With PBE0-D3(BJ), we obtain for gaseous TiCl(NH2)3 a Ti-Cl bond length (central atom to ligand) of 2.238 Å, a Ti-N bond length (central atom to ligand) of 1.872 Å, an intrinsic atomic orbital charge on the central Ti of 1.37 e and a central-atom Ti charge from Bader charge analysis of 2.16 e.
Calculations on gaseous TiCl2(NEt2)⁻ (triplet, anion of: dichloro(diethylamido)titanium) with ωB97X-D3(BJ) yield a Ti–Cl distance (center to ligand) of 2.377 Å, a Ti-N internuclear distance of 1.997 Å, a θ_Cl-Ti-Cl of 129 deg, a smallest Cl–Ti–N valence angle of 115 deg and a largest ∠Cl–Ti–N of 116 deg.
With ωB97X-D3(BJ), we obtain for gaseous TiCl(OEt) (name: chloro(ethoxo)titanium) a Ti-Cl internuclear distance of 2.273 Å, a Ti-O internuclear distance of 1.801 Å and a Cl–Ti–O valence angle of 177 deg.
Calculations on gaseous TiCl2Br2 (name: dibromodichlorotitanium) with ωB97X-D3(BJ) yield a Ti–Cl distance (center to ligand) of 2.154 Å, a Ti–Br distance (center to ligand) of 2.300 Å, a θ_Br-Ti-Br of 109 deg, a smallest Br–Ti–Cl valence angle of 109 deg, a largest ∠Br–Ti–Cl of 110 deg and a θ_Cl-Ti-Cl of 110 deg.
Calculations on the gas-phase ligand exchange TiI4 + SiCl4 → TiClI3 + SiCl3I with ωB97X-D3(BJ) yield a r(Ti–Cl) for the bond formed in the first product of 2.15 Å, a Mayer bond order of the first product's new titanium–chlorine bond of 1.23, a Hirshfeld atomic charge of titanium in product 1 of 0.23 e, a distance between the newly bonded Si and I atoms in the second product of 2.39 Å, a Mayer bond order between the newly bonded Si and I atoms in the second product of 1.24 and a partial atomic charge of silicon in the second product (Hirshfeld method) of 0.29 e.
With ωB97X-D3(BJ), we obtain for gaseous TiCl(OMe)3⁻ (doublet, anion of: chlorotrimethoxotitanium) a Ti-Cl internuclear distance of 2.380 Å, a smallest titanium–oxygen internuclear separation (central atom to ligand) of 1.881 Å, a largest Ti–O separation between centre and ligand of 1.907 Å, a smallest Cl–Ti–O valence angle of 105 deg, a largest ∠Cl–Ti–O of 109 deg and a min ∠O-Ti-O of 107 deg.
Calculations on gaseous TiCl2(OEt)⁺ (singlet, cation of: dichloro(ethoxo)titanium) with ωB97X-D3(BJ) yield a Ti–Cl distance (center to ligand) of 2.126 Å, a Ti-O internuclear distance of 1.674 Å, a θ_Cl-Ti-Cl of 114 deg, a smallest Cl–Ti–O valence angle of 111 deg and a largest ∠Cl–Ti–O of 112 deg.
Calculations on gaseous TiCl3(NCO) (name: trichloro(isocyanato)titanium) with ωB97X-D3(BJ) yield a Ti–Cl distance (center to ligand) of 2.163 Å, a Ti-N internuclear distance of 1.847 Å, a θ_Cl-Ti-Cl of 110 deg and a Cl–Ti–N valence angle of 109 deg.
Calculations on an intermediate of the gas-phase ligand exchange TiCpCl3 + AlH3 → TiHCpCl2 + AlH2Cl (spin multiplicity 1, containing both the breaking and the forming bonds) with ωB97X-D3(BJ) yield a r_Ti–Cl (bond cleaved in the reaction) of 2.50 Å, a Mayer bond order of the Ti–Cl bond broken in the reaction of 0.58, a r_Al–H (bond cleaved in the reaction) of 1.68 Å, a Mayer bond order of the Al–H bond broken in the reaction of 0.45, a d(Ti–H) for the bond formed by the reaction of 1.81 Å and a Ti-H Mayer bond order (bond formed by the reaction) of 0.49.
With ωB97X-D3(BJ), we obtain for the homogeneous gas reaction TiCl4 + SiF2 → Ti(SiClF2)Cl3 (bond insertion) a bond length r(Ti–Cl) (reactant 1, reacting bond) of 2.16 Å, a Mayer bond order of the first reactant's reacting titanium–chlorine bond of 1.20 and a net charge on the Ti atom in reactant 1 by Hirshfeld partitioning of 0.42 e.
With ωB97X-D3(BJ), we obtain for gaseous TiCl4(PMe3)⁻ (doublet, anion of: tetrachloro(trimethylphosphine)titanium) a Ti–Cl distance (center to ligand) of 2.333 Å, a Ti-P internuclear distance of 2.571 Å, a min ∠Cl-Ti-Cl of 96 deg, a largest Cl–Ti–Cl bond angle of 122 deg, a smallest Cl–Ti–P valence angle of 80 deg and a largest ∠Cl–Ti–P of 176 deg.
With ωB97X-D3(BJ), we obtain for the gas-phase reaction TiCl4 + Si(CH3)(OSiH3)3 → Ti(CH3)Cl3 + SiCl(OSiH3)3 (second reactant: a molecular model of a methyl; surface modeled: a low-k organosilicate) a bond length r(Ti–Cl) (reactant 1, reacting bond) of 2.16 Å, a Mayer bond order of the first reactant's reacting titanium–chlorine bond of 1.20, a net charge on the Ti atom in reactant 1 by Hirshfeld partitioning of 0.42 e, a Si–C bond length (reacting bond, second reactant) of 1.84 Å, a Mayer bond order of the second reactant's reacting silicon–carbon bond of 1.22 and a q_Hirshfeld(Si) at the reaction site in reactant 2 of 0.57 e.
Calculations on the product complex of the gas-phase ligand exchange TiCl4 + Al(N(CH3)2)3 → Ti(N(CH3)2)Cl3 + Al(N(CH3)2)2Cl (multiplicity: singlet) with ωB97X-D3(BJ) yield a r_Ti–Cl (bond cleaved in the reaction) of 4.04 Å, a Mayer bond order of the Ti–Cl bond broken in the reaction of 0.00, a r_Al–N (bond cleaved in the reaction) of 3.61 Å, a Mayer bond order of the Al–N bond broken in the reaction of 0.00, a d(Ti–N) for the bond formed by the reaction of 1.81 Å and a Ti-N Mayer bond order (bond formed by the reaction) of 1.35.
With ωB97X-D3(BJ), we obtain for gaseous TiClBr2⁻ (triplet, anion of: dibromochlorotitanium) a Ti-Cl internuclear distance of 2.324 Å, a Ti–Br distance (center to ligand) of 2.497 Å, a θ_Br-Ti-Br of 112 deg and a Br–Ti–Cl valence angle of 124 deg.
With ωB97X-D3(BJ), we obtain for the gas-phase ligand exchange TiCl4 + Si2H6 → TiHCl3 + SiH3SiH2Cl a bond length r(Ti–Cl) (reactant 1, reacting bond) of 2.16 Å, a Mayer bond order of the first reactant's reacting titanium–chlorine bond of 1.20, a net charge on the Ti atom in reactant 1 by Hirshfeld partitioning of 0.42 e, a Si–H bond length (reacting bond, second reactant) of 1.49 Å, a Mayer bond order of the second reactant's reacting silicon–hydrogen bond of 0.95 and a q_Hirshfeld(Si) at the reaction site in reactant 2 of 0.2 e.
With ωB97X-D3(BJ), we obtain for gaseous TiClBr2 (name: dibromochlorotitanium) a Ti-Cl internuclear distance of 2.187 Å, a Ti–Br distance (center to ligand) of 2.335 Å, a θ_Br-Ti-Br of 120 deg and a Br–Ti–Cl valence angle of 120 deg.